According to DD-r2SCANH, MnB2GeO6 in R-3 has a computed maximum gap around the Fermi energy of 6.251 eV, a computed HOMO-LUMO energy gap ΔEHL of 6.251 eV and a maximum local spin moment of 4.652 μB.
According to r2SCAN+rVV10, a (100)-oriented surface of Na₃CrO₄ in I4̄2m (12.5 Å thick film) has a net spin moment of 0.12 μB per atom.
According to PBEsol+DMFT, a nanosheet of MnPt₃O₈ in R3̄m (layer number N = 1) (remark: not the ground state) has a max. long-lived d moment (PM state) of 3.007 μB and a highest instantaneous on-site magnetic moment of the d electrons of 3.192 μB.
According to DFT-PBEsol, a (010)-oriented surface of Ga₂AlAsSe₃ in Cm (7.7 Å thick film) (remark: doubtful: the cells may differ in a second way, such as a distortion that only some of them made, so their differences needn't come from the stated change) has an IP of 5.94 eV.
At the DFT-PBEsol level, a (100)-oriented surface of Pd₄Au₅ in I4/mmm (8.5 Å thick film) shows a density of states within about 0.2 eV of the Fermi energy of 0.932 states/eV per atom.
According to r2SCAN+SOC, a (110)-oriented surface of Y₅RuIr₄ in P4/mmm (4.8 Å thick film) (remark: doubtful: it includes the strain energy of another functional's geometry) has a γ_surf of 1.39 J m⁻².
At the DFT-PBEsol level, a (112̄0)-oriented surface of Cd₂Zn₂Se₃Te in R3m (8.4 Å thick film) shows an electron affinity (EA) of 4.10 eV.
At the DFT (LDA) level, the (100) surface of Ba2PbF6 in Immm (4.3 Å film) shows an electron affinity (EA) of 0.73 eV.
According to DFT-HSE06, the Hf_La defect (14-fold site) in La₃Ir₂ in R3̄ (1/18 substitution) has a ΔE_sub of -0.09 eV.
According to r2SCAN+D3(BJ)-ATM, a neutral Al vacancy (site 2 of 2) in HfZr12Al3 in P4/mmm (32-atom cell) has a density of states within about 0.4 eV of the Fermi energy of 1.029 states/eV per atom.
At the PBEsol+D3(BJ) level, the V_Sr× defect in Sr₂Ag₄ZnAl₃ in P4̄m2 (40-atom supercell) shows a density of states within about 0.4 eV of the Fermi energy of 0.546 states/eV per atom.
According to DFT-PBEsol, a (101)-oriented surface of powellite (calcium molybdate) (4.7 Å thick film) has an IP of 7.29 eV.
At the DFT (LDA) level, RbK₂ReO₄ in I4̄ shows a mh* (harmonic average over directions) of 3.587 m₀.
According to BEEF-vdW, Co substituting for Al in AlN in F-43m (12.5% Co) has a net spin magnetisation per cell of 3.99 μB and a maximum local spin moment of 2.648 μB.
According to DFT-HSE06, the Bi_Ag defect (site 1 of 2) in silver thiophosphate (Ag₃PS₄) in Pmn2₁ (1/12 substitution) (remark: doubtful: it includes the strain energy of another functional's geometry) has a ΔE_sub of 1.18 eV.
At the DFT-PBEsol level, the V_Si× defect (site 3 of 5) in Pt₇PdGe₃Si₅ in Pm (32-atom supercell, referenced to the pure elements) shows a ΔEf of 1.49 eV.